[PBEsol on HSE06 geometries] 4H-SiC (P63mc), Tc on Si's site, 4H polytype, charge 0, spin 1/2, on the quasi-cubic site of Si, about C1 symmetry, nucleus: Si with 4 C at 1.88 to 1.90 Å, 3.04 Å from the atom with the most spin: net spin on the atom (in its Voronoi cell) = 0.010 electrons
[r²SCAN on HSE06 geometries] o-hafnium oxide (Pca21, No. 29), defect pair of a substitutional La impurity at the Hf site and a substitutional La impurity at the Hf site, charge -1, spin 1/2, about C1 symmetry, nucleus: La with 8 O at 2.21 to 3.02 Å, part of the defect, 4.72 Å from the atom with the most spin (remark: this charge is never the stable one; the defect's images may have set the spin's place; the electron may be partly the host's own): net spin on the atom (in its Voronoi cell) = 0.010 electrons
[DFT-HSE06] diamond cubic silicon, defect pair of a substitutional Zn impurity and a substitutional Bi impurity, charge 0, spin 1/2, about Cs symmetry, nucleus: Bi with 3 Si at 2.61 to 2.63 Å and 1 Zn at 2.66 Å, part of the defect, 3.82 Å from the atom with the most spin (remark: probably depends on the cell's size): net spin on the atom (in its Voronoi cell) = 0.008 electrons, net s spin on the atom (in its PAW sphere) = -0.001 electrons, net p spin on the atom (in its PAW sphere) = 0.004 electrons, net d spin on the atom (in its PAW sphere) = 0.002 electrons